When Se_P in Sc₂HfP₂ (#127) (1-in-16 replacement) is calculated with PBEsol, the density of states within about 0.4 eV of the Fermi level is 0.685 states/eV per atom. When Ta₅VFeIr (#25) is calculated with PBEsol, the density of states within about 0.4 eV of the Fermi level is 0.695 states/eV per atom, the shear modulus (Hill average) is 116.9 GPa, the Young's modulus (Hill average) is 302.5 GPa, the highest zone-centre vibration of the computed cell is 323.3 cm⁻¹, the energy of mixing from V6FeIr and Ta6FeIr in the Pm-3 structure is 27.99 meV/atom and the Poisson's ratio (Hill average) is 0.294. When Hf₃ZrC₂Sn₂ (#156) is calculated with r²SCAN+SOC, the density of states within about 0.4 eV of the Fermi level is 0.346 states/eV per atom. When neutral V_Ca in Ca₂Pt₃Zn (#166) (24-atom simulation cell) is calculated with r²SCAN+SOC, the density of states within about 0.4 eV of the Fermi level is 0.391 states/eV per atom. We ran r²SCAN+rVV10 on La₄PtNi₃ (#25) and found that its density of states within about 0.4 eV of the Fermi level is 0.761 states/eV per atom. We ran HSE06 on neutral Rh_Ca in Ca₂RhZn₃ (#166) (24-atom simulation cell) and found that its density of states within about 0.4 eV of the Fermi level is 0.375 states/eV per atom. When Ru₄Rh (#164) is calculated with HISS, the density of states within about 0.4 eV of the Fermi level is 0.674 states/eV per atom. When D03 Fe₃Co (#225) is calculated with PBEsol, the density of states within about 0.4 eV of the Fermi level is 0.750 states/eV per atom, the spin polarisation near the Fermi level is 4.73 %, the largest spin moment on one atom is 2.523 μB, the magnetocrystalline anisotropy (positive for an easy axis) is 0.000 meV/atom, the magnetocrystalline anisotropy per volume (positive for an easy axis) is 0.000 MJ/m³ and the orbital moment of the most magnetic element is 0.048 μB. We ran r2SCAN on Ta₃NbCo₁₂ (#65) and found that its density of states within about 0.4 eV of the Fermi level is 0.824 states/eV per atom. When Sc₅ZrRh₄ (#123) is calculated with PBEsol, the density of states within about 0.4 eV of the Fermi level is 0.670 states/eV per atom. When a neutral Ca-on-Pt antisite (next to 6 Ca and 3 Ge) in CaPtGe (P31m) (27-atom cell) is calculated with optB88-vdW, the density of states within about 0.4 eV of the Fermi level is 0.447 states/eV per atom. When Ni5Si3 (P63/mcm) is calculated with optB88-vdW, the density of states within about 0.4 eV of the Fermi level is 0.368 states/eV per atom. We ran HISS on In_Ga (9-fold site) in CaNiGa₆ (#123) (1-in-24 replacement) and found that its density of states within about 0.4 eV of the Fermi level is 0.217 states/eV per atom. We ran PBEsol on Pb₄Se₃ (#12) and found that its density of states within about 0.4 eV of the Fermi level is 0.361 states/eV per atom. We ran HSE06 on Ga substituting for Ge in LaCu3Ge2 (P63/mmc) (1 in 12) and found that its density of states within about 0.4 eV of the Fermi level is 0.337 states/eV per atom. When La2Pd6B (R-3m) is calculated with r2SCAN, the density of states within about 0.4 eV of the Fermi level is 0.300 states/eV per atom. When NbTi₃O₈ (#8) is calculated with GFN1-xTB (tight binding), the density of states within about 0.4 eV of the Fermi level is 0.514 states/eV per atom. We ran r2SCAN on Co₂PtPdSi₂ (#99) and found that its density of states within about 0.4 eV of the Fermi level is 0.806 states/eV per atom. When Ag_Pt in L12 Pt₃Sn (1-in-24 replacement) is calculated with PBEsol, the density of states within about 0.4 eV of the Fermi level is 0.291 states/eV per atom. When WMoRhAl5 (P4/mmm) is calculated with PBEsol, the density of states within about 0.4 eV of the Fermi level is 0.668 states/eV per atom. When HfTiZnN (#63) is calculated with SOGGA11, the density of states within about 0.4 eV of the Fermi level is 0.451 states/eV per atom. When Ga_Al in ScAl₂Si (#123) (1-in-16 replacement) is calculated with LDA, the density of states within about 0.4 eV of the Fermi level is 0.398 states/eV per atom. When In_Ga in Pd₅GaP (#123) (1-in-4 replacement) is calculated with PBEsol, the density of states within about 0.4 eV of the Fermi level is 0.186 states/eV per atom. When a neutral Ti vacancy (5-fold site) in Ti5As3 (P63/mcm) (32-atom cell) is calculated with v2-sregTM, the density of states within about 0.4 eV of the Fermi level is 0.790 states/eV per atom. We ran HSE06 on neutral Ge_Cu (next to 12 Cu) in Cu₇Ge (#225) (32-atom simulation cell) and found that its density of states within about 0.4 eV of the Fermi level is 0.218 states/eV per atom. We ran HSE06 on neutral Hf_Ni in HfPt₂NiSi₄ (#6) (32-atom simulation cell) and found that its density of states within about 0.4 eV of the Fermi level is 0.303 states/eV per atom. We ran rev-vdW-DF2 on Y₆PdIn₂ (#189) and found that its density of states within about 0.4 eV of the Fermi level is 1.406 states/eV per atom. When neutral Hᵢ in ZrNbMoN₃ (#164) (48-atom simulation cell) is calculated with r²SCAN+SOC, the density of states within about 0.4 eV of the Fermi level is 0.369 states/eV per atom. When Sc4IrCu2In (R-3m) is calculated with r²SCAN+D3(BJ), the density of states within about 0.4 eV of the Fermi level is 0.583 states/eV per atom. We ran HSE06 on neutral V_In (4-fold site) in MgSnIn₄Se₈ (#160) (28-atom simulation cell) and found that its density of states within about 0.4 eV of the Fermi level is 0.082 states/eV per atom. We ran r2SCAN on WCo₈ (#139) and found that its density of states within about 0.4 eV of the Fermi level is 1.012 states/eV per atom, its spin polarisation near the Fermi level is -38.57 % and its largest spin moment on one atom is 1.762 μB. We ran MS1 on Ge_In (site 2 of 2) in Ca₉In₃O₂ (#164) (1-in-6 replacement) and found that its density of states within about 0.4 eV of the Fermi level is 0.593 states/eV per atom.